Simulation summary

Q: What does r²SCAN+rVV10 give for HBr/m-WO3(001) at a coverage of 0.9 HBr per nm², starting from the clean surface (1.08 nm² surface cell) (remark: from a provisional projection)?
A: The mean Br-W ICOHP (added Br bonded to 1 W) is -2.62 eV and the mean Br-W bond order ICOBI (added Br bonded to 1 W) is 0.47.